With PBEsol+SOC, we obtain for Nb₂Mn₃Ge (space group P6₃/mmc) a magnetic moment of 0.51 μB/atom.

Calculations on Mn₃CoNi₄Al₈ (space group I4/mmm) with r²SCAN (remark: doubtful) yield a magnetic moment of 0.47 μB/atom.

With HSE12s, we obtain for a NbFe₄B₂(100) slab (space group Cmmm) (8.4-Å-thick slab) a magnetic moment of 1.72 μB/atom.

Calculations on NiNbGe₂ (space group P4/nmm) with HSE06 yield a magnetic moment of 0.18 μB/atom.

With HSE06, we obtain for Fe₂Al (space group P3̄m1) a magnetic moment of 1.69 μB/atom.

With LDA, we obtain for a Ru₄FeGa₅(101) slab (space group P4/mmm) (11.7-Å-thick slab) a magnetic moment of 0.14 μB/atom.

Calculations on CaIrFeGe₂ (space group I4̄m2) with SOGGA yield a magnetic moment of 0.17 μB/atom.

Calculations on MgFe₄Rh₅ (space group P4/mmm) with LDA yield a magnetic moment of 1.69 μB/atom.

With r²SCAN, we obtain for a (100) slab of ScFeSi (roughly 10 angstroms thick, using the ordered phase's crystallographic axes) a magnetic moment of 0.63 μB/atom.

Calculations on a Mn₅Fe₂(100) slab (space group C2/c) (10.7-Å-thick slab) with GGA-PBEsol (remark: doubtful) yield a magnetic moment of 0.18 μB/atom.

With SOGGA, we obtain for a NiTaO₄(110) slab (space group I4₁md) (7.0-Å-thick slab) a magnetic moment of 0.17 μB/atom.

With LDA, we obtain for FeTa₂O₆ (space group C2/m) a magnetic moment of 0.44 μB/atom.

With GGA-PBEsol, we obtain for a CoOsF₆(112̄0) slab (space group R3̄) (7.8-Å-thick slab) a magnetic moment of 0.79 μB/atom.

Calculations on the (110) surface of Sc3MnNi2 (space group P4/mmm) (6.6 Å film) with r²SCAN yield a magnetic moment of 0.61 μB/atom.

Calculations on a 2D sheet of VSn₃S₃Se₅ (space group Pm) (2-layer stack) with r²SCAN+D3(BJ) yield a magnetic moment of 0.08 μB/atom.

Calculations on a Co₅Cu₂(112̄0) slab (space group R3̄m) (3.7-Å-thick slab) with r²SCAN yield a magnetic moment of 1.39 μB/atom.